Within r2SCAN+SOC, Hf8TeSeS2 in Imm2, orthorhombic is found to have an electronic DOS in a window of about ±0.4 eV centered on the Fermi energy of 0.417 states/eV per atom. Ca4In2O in I4_1/amd, tetragonal was studied in r2SCAN+rVV10, where its electronic DOS in a window of about ±0.4 eV centered on the Fermi energy equals 0.286 states/eV per atom. A silver-for-magnesium substitution in MgPt2Al in I4/mmm, tetragonal (1/8 substitution) was studied in r2SCAN meta-GGA, where its electronic DOS in a window of about ±0.4 eV centered on the Fermi energy equals 0.245 states/eV per atom. An iron-for-copper substitution in Hf4PdCu in Cmmm, orthorhombic (1/6 substitution) was studied in r2SCAN+rVV10, where its electronic DOS in a window of about ±0.4 eV centered on the Fermi energy equals 0.647 states/eV per atom. A magnesium-for-silicon substitution in hexagonal YSi2 (1/16 substitution) was studied in v2-sregTM, where its electronic DOS in a window of about ±0.4 eV centered on the Fermi energy equals 0.470 states/eV per atom. Within DFT (PBEsol), a cadmium-for-zinc substitution in ZnInGa3 in P1, triclinic (1/5 substitution) is found to have an electronic DOS in a window of about ±0.4 eV centered on the Fermi energy of 0.358 states/eV per atom. Ti2Al2Hf2C5 in R-3m was studied in GAM, where its electronic DOS in a window of about ±0.4 eV centered on the Fermi energy equals 0.251 states/eV per atom. Neutral antisite gold on the copper sublattice in CuAuSn in F-43m, cubic (supercell of 24 atoms) was studied in r2SCAN meta-GGA, where its electronic DOS in a window of about ±0.4 eV centered on the Fermi energy equals 0.331 states/eV per atom. Within HSE06 hybrid DFT, a neutral vacant indium site (site 2 of 3) in In3Ga3N4As2 in P3m1, trigonal (supercell of 36 atoms) is found to have an electronic DOS in a window of about ±0.4 eV centered on the Fermi energy of 0.086 states/eV per atom. Pt8Te3Se5 in Cm, monoclinic was studied in rev-vdW-DF2, where its electronic DOS in a window of about ±0.4 eV centered on the Fermi energy equals 0.490 states/eV per atom and its energy of mixing ΔE_mix (reference states: PtTe and PtSe, both in space group R-3m) equals -0.996 meV atom⁻¹. Nb substituting for Mo (site 3 of 3) in WMo6 in I4/mmm (3.33% Nb) was studied in DFT (PBEsol), where its electronic DOS in a window of about ±0.4 eV centered on the Fermi energy equals 0.591 states/eV per atom. Zr substituting for Sr (13-fold site) in BaSr3Zn2 in P4mm (1 in 12) was studied in DFT (PBEsol), where its electronic DOS in a window of about ±0.4 eV centered on the Fermi energy equals 0.869 states/eV per atom. Within r2SCAN+rVV10, an antimony-for-palladium substitution in PdTe2 in P-3m1, trigonal (1/9 substitution) (remark: doubtful) is found to have an electronic DOS in a window of about ±0.4 eV centered on the Fermi energy of 0.434 states/eV per atom. Neutral antisite aluminum on the tin sublattice (4-fold site) in La2Ir4AlSn3 in P-4m2, tetragonal (supercell of 30 atoms) was studied in r2SCAN meta-GGA, where its electronic DOS in a window of about ±0.4 eV centered on the Fermi energy equals 0.559 states/eV per atom. Within DFT (PBEsol), a neutral vacant rhodium site (site 4 of 4) in Ru2Rh9Pt in P4/mmm, tetragonal (supercell of 48 atoms) is found to have an electronic DOS in a window of about ±0.4 eV centered on the Fermi energy of 1.227 states/eV per atom. Within DFT-LDA, an iodine-for-selenium substitution (next to 1 Ag and 3 Cr) in Cr4AgZnSe8 in I-4m2, tetragonal (1/16 substitution) is found to have an electronic DOS in a window of about ±0.4 eV centered on the Fermi energy of 0.292 states/eV per atom, a degree of spin polarisation around EF of 75.73 %, a total spin magnetic moment of the cell of 23.04 μ_B and a largest atomic spin magnetic moment of 3.314 μ_B. A zinc-for-aluminum substitution in TaW6Al in P4/mmm, tetragonal (1/4 substitution) was studied in DFT (PBEsol), where its electronic DOS in a window of about ±0.4 eV centered on the Fermi energy equals 0.693 states/eV per atom. Within HSE06+D3(BJ), a bismuth-for-selenium substitution (site 7 of 7) in TaSn3SSe7 in Pm, monoclinic (x_Bi = 7.14%) is found to have an electronic DOS in a window of about ±0.4 eV centered on the Fermi energy of 0.152 states/eV per atom. A neutral vacant platinum site (site 1 of 3) in Sr2Pt4Ga3Sb in P-4m2, tetragonal (supercell of 30 atoms) was studied in SOGGA, where its electronic DOS in a window of about ±0.4 eV centered on the Fermi energy equals 0.410 states/eV per atom. Within DFT (PBEsol), B2 TiRu in Pm-3m, cubic is found to have an electronic DOS in a window of about ±0.4 eV centered on the Fermi energy of 0.287 states/eV per atom. Within HISS, Y6P3TeSe2 in P-1, triclinic is found to have an electronic DOS in a window of about ±0.4 eV centered on the Fermi energy of 0.272 states/eV per atom. Within r2SCAN meta-GGA, a neutral vacant silicon site in CaAg2GeSi in I4mm, tetragonal (supercell of 25 atoms) is found to have an electronic DOS in a window of about ±0.4 eV centered on the Fermi energy of 0.334 states/eV per atom. Within SCAN+rVV10, Sc2Ni5Cu5 in Pmmm is found to have an electronic DOS in a window of about ±0.4 eV centered on the Fermi energy of 0.694 states/eV per atom. Within r2SCAN meta-GGA, an indium-for-scandium substitution in ScTe in P6_3/mmc, hexagonal (1/16 substitution) is found to have an electronic DOS in a window of about ±0.4 eV centered on the Fermi energy of 0.622 states/eV per atom.